Crystal & Case & Functional & Remark & ΔE$_{ads}$ (negative means binding) [eV] \\
\hline
adsorbed MoOCl$_4$ on amorphous SiO$_2$ at an OH coverage of 4.1 groups per nm² & molecular adsorption, coverage 0.69 nm⁻² & ωB97M-V//r2SCAN+rVV10 & the same calculation in r2SCAN+rVV10 missed its lab check; one small patch, and a learned potential made the glass; the surface is metastable, as it has a lower form & -0.99 \\
SiH3(NMe2) adsorbed on bare monoclinic HfO2(-111) & molecular adsorption, coverage 0.76 nm⁻² & HSE06-D3//r2SCAN+rVV10 & not checked against measurements & -2.05 \\
SiH2(NMe2)2 adsorbed on Si(100)-(2×1), with one H on each dimer atom & coverage 0.85 per nm², intact & RPBE-D3//r2SCAN+rVV10 & not checked against measurements & -0.45 \\
thiophene adsorbed on amorphous Al2O3 with 7.2 OH per nm² & molecular adsorption, coverage 0.90 nm⁻² & HSE06-D3//r2SCAN+rVV10 & not checked against measurements; one small patch, and a learned potential made the glass; the surface is metastable, as it has a lower form; a bond of the surface opens & -0.89 \\